Simulation summary

Task: estimate the HSE06 ΔSCF on r2SCAN+rVV10 geometries result for an O atom (in C7H6O; bonded to C, and to Si of the surface) of reacted benzaldehyde (inserted into a surface Si-Si bond) on Si(100)-(2×1), with one OH and one H on each dimer, and every OH on the same side of the row (coverage 0.85 per nm²) (remark: its lab check passed, but had no case like this; other products may be lower).
Answer: O 1s XPS peak position on a binding-energy scale zeroed at the adsorbate-free surface's vacuum level and calibrated with one measured line 536.12 eV

Q: What does r2SCAN ΔSCF on r2SCAN+rVV10 geometries give for a surface O atom (bonded to Si, and to Hf of the adsorbate; 0.3 Å below the adsorbate-free surface's top heavy atom) beside the adsorbed product of the step O-Hf(NEtMe)3* + NH3 → O-Hf(NH2)(NEtMe)2* + HNEtMe (earlier: Hf(NEtMe)4 binds at O-H and loses NEtMe as HNEtMe) on hydroxylated α-cristobalite SiO$_{2}$(101) (single silanols, 4.9 OH/nm²) (coverage 0.61 per nm²) (remark: its lab check passed, but had no case like this; the product may have lower forms)?
A: The O 1s XPS peak position on a binding-energy scale zeroed at the adsorbate-free surface's vacuum level and calibrated with one measured line is 536.37 eV, the O 1s relative binding energy (substrate line set to zero) is -1.60 eV, the initial-state contribution to the O 1s core-level shift relative to the substrate peak is -0.95 eV and the ΔBE_final(O 1s) vs. substrate peak is -0.65 eV.